IrIn2Sn in Cmcm, #63, Mössbauer hyperfine parameters of 193Ir
functional: DFT-r2SCAN
Ir quadrupole splitting: 1.24 mm/s
zz component of the Ir electric-field-gradient tensor in its principal axis system: 7.30 ×10²¹ V/m²
asymmetry parameter η of the Ir EFG tensor: 0.81

Ca2Ni4IrSb3 in P-4m2, #115, Mössbauer hyperfine parameters of 193Ir
functional: DFT-r2SCAN
Ir quadrupole splitting: 0.41 mm/s
zz component of the Ir electric-field-gradient tensor in its principal axis system: 2.68 ×10²¹ V/m²
asymmetry parameter η of the Ir EFG tensor: 0.00

AgPtIrO6 in P-31c, #163, Mössbauer hyperfine parameters of 193Ir
functional: DFT-r2SCAN
Ir quadrupole splitting: 1.27 mm/s
zz component of the Ir electric-field-gradient tensor in its principal axis system: 8.22 ×10²¹ V/m²
asymmetry parameter η of the Ir EFG tensor: 0.14

Ca3IrN3 in P63/m, #176, Mössbauer hyperfine parameters of 193Ir
functional: DFT-r2SCAN
Ir quadrupole splitting: -1.18 mm/s
zz component of the Ir electric-field-gradient tensor in its principal axis system: -7.67 ×10²¹ V/m²
asymmetry parameter η of the Ir EFG tensor: 0.00

MgIrP in Pnma, #62, Mössbauer hyperfine parameters of 193Ir
functional: DFT-r2SCAN
Ir quadrupole splitting: 2.53 mm/s
zz component of the Ir electric-field-gradient tensor in its principal axis system: 14.3 ×10²¹ V/m²
asymmetry parameter η of the Ir EFG tensor: 0.98

Sr2AuO3 in Immm, 197Au Mössbauer spectrum
functional: DFT-r2SCAN
Au quadrupole splitting: 4.22 mm/s
zz component of the Au electric-field-gradient tensor in its principal axis system: 39.4 ×10²¹ V/m²
asymmetry parameter η of the Au EFG tensor: 0.25

Y3RhIr2Zn2Sn in Amm2, #38, Mössbauer hyperfine parameters of 193Ir
functional: DFT-r2SCAN
Ir quadrupole splitting: 4.27 mm/s
zz component of the Ir electric-field-gradient tensor in its principal axis system: 27.1 ×10²¹ V/m²
asymmetry parameter η of the Ir EFG tensor: 0.37

RbIrPbH6 in P3m1, 193Ir Mössbauer spectrum
functional: DFT-r2SCAN
Ir quadrupole splitting: -1.23 mm/s
zz component of the Ir electric-field-gradient tensor in its principal axis system: -7.95 ×10²¹ V/m²
asymmetry parameter η of the Ir EFG tensor: 0.00